compound, symmetry, theory, remark, formation energy [eV per atom]
Zn4Hg3CdSe8, P3m1, DFT-r2SCAN, -, -0.6
RuCo3La2Ge4, P-4m2, DFT-r2SCAN, -, -0.6
SnGe2SeTe2, I4/mmm, vdW-DF-cx, doubtful: it includes the strain energy of another functional's geometry, -0.2
SrCaCu4O6, Pmm2, GAM, doubtful: it includes the strain energy of another functional's geometry, -1.0
CsHgInCl6, P312, PET-OMat-S (machine-learned potential), -, -1.4
GaPbPt4Y2, P-3m1, DFT (LDA), doubtful: it includes the strain energy of another functional's geometry, -0.9
Al2Rh2Si, P-3m1, mBEEF, -, -0.9
InCuPd2, P4/mmm, r²SCAN+rVV10, -, -0.4
Sr2SiS4, Ama2, DFT-r2SCAN, -, -1.8
Al2InN3, Amm2, PET-OMAD-S (machine-learned potential), -, -0.7
carbon disulfide, P42/mnm, optB88-vdW, -, 0.1
TeAsCl, P3m1, RPA@r²SCAN, -, -0.3
ZnPdRhTa, I-4m2, DFT-r2SCAN, -, -0.5
RbCsBr2Cl4, R-3m, DFT-PBEsol, -, -1.2
Sn2Cu4AgNi5, Cm, MACE-MPA-0 (machine-learned potential), -, 0.0
CuMnY2Si4, Amm2, DFT-r2SCAN, doubtful: it includes the strain energy of another functional's geometry, -0.6
La12Sn3Al, P4/mmm, PET-OMat-S (machine-learned potential), -, -0.4
Sc6C3N2, R-3m, MACE-MPA-0 (machine-learned potential), -, -0.8
Hg3Sn3Se5Te, P4mm, DFT-HSE06, doubtful: it includes the strain energy of another functional's geometry, -0.2
Y6CP2S3, C2/m, MACE-MPA-0 (machine-learned potential), -, -1.7
NiCo6Fe2Sc3, R-3m, DFT-PBEsol, -, -0.3
Co4Cu3Si, I4/mmm, DFT-PBEsol, -, 0.0
Sn5RhU, P4/mmm, DFT-PBEsol, -, -0.2
AlAgCu4, C2/m, DFT-PBEsol, -, -0.1